First-principles data

Crystal & Case & Functional & Remark & Solution energy (rutile GeO2 consumed, monoclinic HfO2 formed) [eV per Ge] \\
\hline
freestanding Hf0.5Zr0.5O2 membrane with (111) faces and 6 cation layers, derived from the polar oIII polymorph (Pca2_1) & polar axis c, Hf and Zr in alternate planes, with 1 × (OH⁻ added on the positive face and H⁺ added on the negative face), doped with 1 Ge for Hf per 45 Å² cell, dopants in the outermost cation layer at the polarization's positive face & one-shot HSE06 on r²SCAN+rVV10 orbitals and geometries & not checked against measurements & 0.309 \\